{"compound": "HfO2 on Si(001)", "system": "Hf atom (bonded to 6 O at 1.98 to 2.21 Å; 2.1 Å from the defect's centre; 6.8 Å into the amorphous HfO2 from the interface) at an O vacancy (charge +2; 6.6 Å into the amorphous HfO2 from the interface) in a stack", "method": "PBEsol ΔSCF on HSE06 geometries", "remark": "atoms' shifts narrowly missed their lab check; one small model of the interface; a final state kept from drawing electrons into an empty level; without the defect, a final state kept from drawing electrons into an empty level; the frozen core made Hf's shifts 21% too large in test molecules", "core-level Hf 4f binding-energy shift (relative to the same atom without the defect) [eV]": 0.61, "initial-state part of the Hf 4f shift (relative to the same atom without the defect) [eV]": 0.62, "final-state (screening) part of the Hf 4f shift (relative to the same atom without the defect) [eV]": -0.01}
{"compound": "HfO2/SiO2 on Si(110)", "system": "Hf atom (bonded to 5 O at 2.00 to 2.07 Å; 2.7 Å from the defect's centre; 2.1 Å into the amorphous HfO2 from the SiO2/HfO2 interface nearest the channel's lower face) at interstitial H (charge +1; 2.4 Å into the amorphous HfO2 from the SiO2/HfO2 interface nearest the channel's lower face) in a stack", "method": "PBEsol ΔSCF on HSE06 geometries", "remark": "atoms' shifts narrowly missed their lab check; one small model of the interface; without the defect, a final state kept from drawing electrons into an empty level; a final state kept from drawing electrons into an empty level; the frozen core made Hf's shifts 21% too large in test molecules", "core-level Hf 4f binding-energy shift (relative to the same atom without the defect) [eV]": 0.58, "initial-state part of the Hf 4f shift (relative to the same atom without the defect) [eV]": 0.57, "final-state (screening) part of the Hf 4f shift (relative to the same atom without the defect) [eV]": 0.01}